YAgAl (Imm2) by r²SCAN -> formation energy -0.48 eV atom⁻¹
H6VO3F3 (R3m) by r²SCAN (remark: doubtful: it includes the strain energy of another functional's geometry) -> formation energy -1.76 eV atom⁻¹
Mg3ZnS3Te (Pm) by PBEsol+D3(BJ) -> formation energy -1.14 eV atom⁻¹
Mn3Pt (Pm-3m) by r²SCAN (remark: not the ground state; doubtful) -> formation energy -0.33 eV atom⁻¹
La2SiBr2 (P-3m1) by r2SCAN+D3(BJ) -> formation energy -1.76 eV atom⁻¹
CsBiTe2 (R3m) by PET-MAD-S 1.6 (machine-learned potential) -> formation energy -0.75 eV atom⁻¹
Ca4PSe2Cl (I4/mmm) by MACE-MPA-0 (machine-learned potential) -> formation energy -1.86 eV atom⁻¹
YAgCuZn (F-43m) by HSE06 (remark: doubtful: it includes the strain energy of another functional's geometry) -> formation energy -0.20 eV atom⁻¹
FeCoPd5 (R3m) by PET-OMat-S (machine-learned potential) -> formation energy -0.02 eV atom⁻¹
BaSr2Co3O6 (C2) by GGA-PBEsol -> formation energy -1.73 eV atom⁻¹
Sc2CrAg (P4/mmm) by RPA@PBEsol (remark: doubtful: it includes the strain energy of another functional's geometry) -> formation energy 0.01 eV atom⁻¹
Sc5SeP4 (R-3m) by r²SCAN -> formation energy -1.79 eV atom⁻¹
Nb2Ir2GaBi (I-42d) by HSE06 -> formation energy -0.57 eV atom⁻¹
Ag3TlGa2Te6 (I-4) by OFR2 (remark: doubtful: it includes the strain energy of another functional's geometry) -> formation energy -0.22 eV atom⁻¹
Ca2LuNi7P3 (I-4m2) by HSE06 -> formation energy -0.71 eV atom⁻¹
Cs2CdGeTe4 (I-42m) by GGA-PBEsol -> formation energy -0.58 eV atom⁻¹